Computed values

At the HSE06 (partly with r2SCAN force constants) + T-matrix and Boltzmann transport level, Ba at the In position in bixbyite indium oxide (No. 206) (In site with S6 symmetry, charge state -1, free-carrier scattering neglected) (remark: the same calculation in r2SCAN missed its lab check on dopants that give free carriers; the defect's scattering is probably a little low; rough, as an atom is too loosely held to be harmonic) shows a κ_lat(300 K) at a defect concentration of 1×10¹⁷ cm⁻³ of 12.8 W/(m K), a lattice thermal conductivity κL (300 K, 1e18 defects/cm³) of 12.7 W/(m K), a phonon thermal conductivity at 300 K and a defect density of 1 × 10¹⁹ cm⁻³ of 12.4 W/(m K), a kph (300 K, defect conc. 1e20 cm⁻³) of 10.3 W/(m K) and a κ_lat(300 K) at a defect concentration of 1×10²¹ cm⁻³ of 5.73 W/(m K).

At the PBEsol (partly with r2SCAN force constants) + T-matrix and Boltzmann transport level, F at the C position in 3C-silicon carbide (charge state +2, 1 unpaired electron, free-carrier scattering neglected) (remark: the same calculation in r2SCAN missed its lab check on dopants that give free carriers; the defect's scattering is probably a little low; leaves out scattering by the defect's spin or reorientation; may not be converged in the phonon mesh; rough, as it's largely extrapolated to long waves; from a small supercell, whose images affect the defect strongly; rough, as an atom is too loosely held to be harmonic) shows a κ_lat(300 K) at a defect concentration of 1×10²¹ cm⁻³ of 55.5 W/(m K).

According to HSE06 (partly with r2SCAN force constants) + T-matrix and Boltzmann transport, Fe at the Ga position in ZnInGaO4 (indium gallium zinc oxide) (No. 160) (ordered configuration, +1 charge state, 4 unpaired spins, carrier scattering excluded, defect density 1e20 cm⁻³) (remark: the same calculation in r2SCAN missed its lab check on dopants that give free carriers; the defect's scattering is probably a little low; leaves out scattering by the defect's spin or reorientation; the change in the bonds probably reaches beyond the atoms calculated; the real, disordered material conducts heat much less well) has a κph(300 K) along c of 17.4 W/(m K).

At the HSE06 (partly with r2SCAN force constants) + T-matrix and Boltzmann transport level, Mo at the Ga position in monoclinic gallium oxide (tetrahedrally coordinated Ga site, q = +1, 2 unpaired spins, no phonon–free-carrier scattering, defect density 1×10^20 cm^-3, orientationally averaged) (remark: the same calculation in r2SCAN missed its lab check on dopants that give free carriers; the defect's scattering is probably a little low; leaves out scattering by the defect's spin or reorientation) shows a phonon thermal conductivity at 300 K with defect-induced force-constant changes but no mass difference of 12.1 W/(m K).

At the PBEsol (partly with r2SCAN force constants) + T-matrix and Boltzmann transport level, Sb on Te's site in ZnTe (F-43m) (charge -1, no free-carrier scattering, 1e20 defects/cm³) (remark: the same calculation in r2SCAN missed its lab check on dopants that give free carriers; the change in the bonds probably reaches beyond the atoms calculated) shows a phonon thermal conductivity at 300 K with the defect's mass mismatch but unchanged force constants of 21.6 W/(m K).